Simulation summary

Calculations on the sodium beryllium arsenide NaBeAs (P63/mmc, #194) with r2SCAN+rVV10 yield a phonon thermal conductivity κph in the direction where it is highest, from the Boltzmann equation with r2SCAN at room temperature of 14.90 W/m·K.